Simulation summary

the aqueous equilibrium [Co(NH3)3(H2O)3]²⁺ + NH3 ⇌ [Co(NH3)4(H2O)2]²⁺ + H2O was studied in PBE0-D3(BJ)/SMD//B3LYP-D4 with no outer waters (remark: the same calculation in ωB97M-V/SMD missed its lab check; the method's mean absolute error on like measurements is 8.8 log units), where its log stability constant (log₁₀ K) at 25 °C equals 4.7.
Within PBE0-D3(BJ)/SMD//B3LYP-D4 with no outer waters, the aqueous equilibrium [Al(H2O)6]³⁺ + C6H4O2²⁻ ⇌ [Al(C6H4O2)(H2O)4]⁺ + 2 H2O (ligand, in any protonation state: catecholate) (remark: the same calculation in ωB97M-V/SMD missed its lab check; the method's mean absolute error on like measurements is 8.8 log units) is found to have a log stability constant (log₁₀ K) at 25 °C of 41.0.
Within r2SCAN-D4/SMD//B3LYP-D4 with 12 explicit outer waters, the aqueous ligand exchange [IrCl(H2O)5]²⁺ + Cl⁻ → [IrCl2(H2O)4]⁺ + H2O (remark: the same calculation in ωB97M-V/SMD missed its lab check; the method's mean absolute error on like measurements is 1.9 log units) is found to have a log stability constant (log₁₀ K) at 25 °C of 0.6.
the reaction [Ni(HO2)2(H2O)4] + HO2⁻ ⇌ [Ni(HO2)3(H2O)3]⁻ + H2O in aqueous solution (ligand, in any protonation state: peroxide) was studied in LC-ωPBE-D3(BJ)/SMD//B3LYP-D4 with no outer waters (remark: the same calculation in ωB97M-V/SMD missed its lab check; the method's mean absolute error on like measurements is 8.8 log units), where its log stability constant (log₁₀ K) at 25 °C equals 8.5.
Within ωB97M-V/SMD//B3LYP-D4 with 12 explicit outer waters, the ligand exchange reaction [FeF2(H2O)4]⁺ + F⁻ → [FeF3(H2O)3] + H2O in water (remark: this method missed its lab check; the method's mean absolute error on like measurements is 1.8 log units) is found to have a log stability constant (log₁₀ K) at 25 °C of 2.5 and a standard molar Gibbs energy of reaction at 25 °C of -14.5 kJ/mol.
Within PBE0-D3(BJ)/SMD//B3LYP-D4 with 12 explicit outer waters, the reaction [Y(H2O)8]³⁺ + NO3⁻ ⇌ [Y(NO3)(H2O)7]²⁺ + H2O in aqueous solution (ligand, in any protonation state: nitrate) (remark: the same calculation in ωB97M-V/SMD missed its lab check; the method's mean absolute error on like measurements is 2.2 log units) is found to have a log stability constant (log₁₀ K) at 25 °C of 3.8.
the aqueous ligand exchange [MnF(H2O)5]²⁺ + F⁻ → [MnF2(H2O)4]⁺ + H2O was studied in ωB97M-V/SMD//B3LYP-D4 with 12 explicit outer waters (remark: this method missed its lab check; the method's mean absolute error on like measurements is 1.8 log units), where its log stability constant (log₁₀ K) at 25 °C equals 6.0 and its standard molar Gibbs energy of reaction at 25 °C equals -34.1 kJ/mol.
the reaction of [Ru(H2O)6]²⁺ with C2O4²⁻ in water to give [Ru(C2O4)(H2O)4] and 2 H2O (ligand, in any protonation state: oxalate) was studied in r2SCAN-D4/SMD//B3LYP-D4 with no outer waters (remark: the same calculation in ωB97M-V/SMD missed its lab check; the method's mean absolute error on like measurements is 8.8 log units), where its log stability constant (log₁₀ K) at 25 °C equals 17.7.
Within PBE0-D3(BJ)/SMD//B3LYP-D4 with no outer waters, the aqueous complexation reaction Au(H2O)2⁺ + C2H2N3⁻ = Au(C2H3N3)(OH)⁰ + H2O (ligand, in any protonation state: 1,2,4-triazole) (remark: the same calculation in ωB97M-V/SMD missed its lab check; the method's mean absolute error on like measurements is 8.8 log units) is found to have a log stability constant (log₁₀ K) at 25 °C of 23.0.
H2O/Cl⁻ ligand exchange in water ([CrCl5(H2O)]²⁻ → [CrCl6]³⁻) was studied in ωB97M-V/SMD//B3LYP-D4 with 12 explicit outer waters (remark: this method missed its lab check; the method's mean absolute error on like measurements is 1.8 log units), where its log stability constant (log₁₀ K) at 25 °C equals -7.0 and its standard molar Gibbs energy of reaction at 25 °C equals 39.9 kJ/mol.
the aqueous complexation of [Sr(H2O)9]²⁺ by C6H5O7³⁻ yielding [Sr(C6H5O7)(H2O)5]⁻ plus 4 H2O (ligand, in any protonation state: citrate) was studied in PBE0-D3(BJ)/SMD//B3LYP-D4 with 12 explicit outer waters (remark: the same calculation in ωB97M-V/SMD missed its lab check; the method's mean absolute error on like measurements is 2.2 log units), where its log stability constant (log₁₀ K) at 25 °C equals 11.1.
the formation of [Cu(CH5N)(H2O)3]⁺ from [Cu(H2O)4]⁺ and CH5N in aqueous solution with release of H2O (ligand, in any protonation state: methylamine) was studied in LC-ωPBE-D3(BJ)/SMD//B3LYP-D4 with no outer waters (remark: the same calculation in ωB97M-V/SMD missed its lab check; the method's mean absolute error on like measurements is 8.8 log units), where its log stability constant (log₁₀ K) at 25 °C equals 7.2.
the reaction [Ga(H2O)6]³⁺ + H2PO4⁻ ⇌ [Ga(H2PO4)(H2O)5]²⁺ + H2O in aqueous solution (ligand, in any protonation state: phosphate) was studied in r2SCAN-D4/SMD//B3LYP-D4 with no outer waters (remark: the same calculation in ωB97M-V/SMD missed its lab check; the method's mean absolute error on like measurements is 8.8 log units), where its log stability constant (log₁₀ K) at 25 °C equals 11.8.
the aqueous equilibrium [Ga(H2O)6]³⁺ + C10H12N2O8⁴⁻ ⇌ [Ga(C10H12N2O8)]⁻ + 6 H2O (ligand, in any protonation state: ethylenediaminetetraacetate) was studied in r2SCAN-D4/SMD//B3LYP-D4 with 12 explicit outer waters (remark: the same calculation in ωB97M-V/SMD missed its lab check; the method's mean absolute error on like measurements is 1.9 log units; a structure keeps a stray imaginary mode), where its log stability constant (log₁₀ K) at 25 °C equals 38.0.
the aqueous equilibrium [Fe(H2O)6]³⁺ + C6H5N3 ⇌ [Fe(C6H5N3)(H2O)5]³⁺ + H2O (ligand, in any protonation state: benzotriazole) was studied in PBE0-D3(BJ)/SMD//B3LYP-D4 with 12 explicit outer waters (remark: the same calculation in ωB97M-V/SMD missed its lab check; the method's mean absolute error on like measurements is 2.2 log units), where its log stability constant (log₁₀ K) at 25 °C equals 0.0.
[Ga(H2O)6]³⁺(aq) + C7H6N2(aq) ⇌ [Ga(C7H6N2)(H2O)5]³⁺(aq) + H2O (ligand, in any protonation state: benzimidazole) was studied in PBE0-D3(BJ)/SMD//B3LYP-D4 with no outer waters (remark: the same calculation in ωB97M-V/SMD missed its lab check; the method's mean absolute error on like measurements is 8.8 log units), where its log stability constant (log₁₀ K) at 25 °C equals 5.7.
the reaction [Ga(H2O)6]³⁺ + C2H2N3⁻ ⇌ [Ga(C2H3N3)(OH)(H2O)4]²⁺ + H2O in aqueous solution (ligand, in any protonation state: 1,2,3-triazole) was studied in DLPNO-CCSD(T)/CBS//B3LYP-D4 plus ωB97M-V/SMD solvation with no outer waters (remark: the same calculation in ωB97M-V/SMD missed its lab check; the method's mean absolute error on like measurements is 9.5 log units), where its log stability constant (log₁₀ K) at 25 °C equals 18.5.
Within LC-ωPBE-D3(BJ)/SMD//B3LYP-D4 with no outer waters, [Fe(H2O)6]³⁺(aq) + NH2OH(aq) ⇌ [Fe(NH2OH)(H2O)5]³⁺(aq) + H2O (ligand, in any protonation state: hydroxylamine) (remark: the same calculation in ωB97M-V/SMD missed its lab check; the method's mean absolute error on like measurements is 8.8 log units) is found to have a log stability constant (log₁₀ K) at 25 °C of 8.9.
the aqueous 1:1 reaction of [Al(H2O)6]³⁺ with the C2H6O7P2²⁻ anion yielding [Al(C2H6O7P2)(H2O)5]⁺ plus H2O (ligand, in any protonation state: 1-hydroxyethane-1,1-diphosphonate) was studied in ωB97M-V/SMD//B3LYP-D4 with 12 explicit outer waters (remark: this method missed its lab check; the method's mean absolute error on like measurements is 1.8 log units), where its log stability constant (log₁₀ K) at 25 °C equals 8.0 and its standard molar Gibbs energy of reaction at 25 °C equals -45.9 kJ/mol.
Within LC-ωPBE-D3(BJ)/SMD//B3LYP-D4 with no outer waters, the reaction [CeF2(H2O)6]⁺ + F⁻ ⇌ [CeF3(H2O)3] + 3 H2O in aqueous solution (remark: the same calculation in ωB97M-V/SMD missed its lab check; the method's mean absolute error on like measurements is 8.8 log units) is found to have a log stability constant (log₁₀ K) at 25 °C of 14.9.
[Co(H2O)6]²⁺ + C3H4N2 ⇌ [Co(C3H4N2)(H2O)5]²⁺ + H2O in water (ligand, in any protonation state: pyrazole) was studied in PBE0-D3(BJ)/SMD//B3LYP-D4 with 12 explicit outer waters (remark: the same calculation in ωB97M-V/SMD missed its lab check; the method's mean absolute error on like measurements is 2.2 log units), where its log stability constant (log₁₀ K) at 25 °C equals 3.8.
the reaction [Al(C2H5NO2)(OH)(H2O)4]²⁺ + C2H4NO2⁻ ⇌ [Al(C2H4NO2)2(H2O)2]⁺ + 3 H2O in aqueous solution (ligand, in any protonation state: glycinate) was studied in ωB97M-V/SMD//B3LYP-D4 with 12 explicit outer waters plus a DLPNO-CCSD(T) correction found without them (remark: the same calculation in ωB97M-V/SMD missed its lab check; the method's mean absolute error on like measurements is 2.3 log units), where its log stability constant (log₁₀ K) at 25 °C equals 10.8.
Within PBE0-D3(BJ)/SMD//B3LYP-D4 with 12 explicit outer waters, the aqueous equilibrium [Ni(C3H2O4)(H2O)4] + C3H2O4²⁻ ⇌ [Ni(C3H2O4)2(H2O)2]²⁻ + 2 H2O (ligand, in any protonation state: malonate) (remark: the same calculation in ωB97M-V/SMD missed its lab check; the method's mean absolute error on like measurements is 2.2 log units) is found to have a log stability constant (log₁₀ K) at 25 °C of 3.5.
[Cu(H2O)4]⁺(aq) + C3H2O4²⁻(aq) ⇌ [Cu(C3H2O4)(H2O)2]⁻(aq) + 2 H2O (ligand, in any protonation state: malonate) was studied in DLPNO-CCSD(T)/CBS//B3LYP-D4 plus ωB97M-V/SMD solvation with no outer waters (remark: the same calculation in ωB97M-V/SMD missed its lab check; the method's mean absolute error on like measurements is 9.5 log units), where its log stability constant (log₁₀ K) at 25 °C equals 9.7.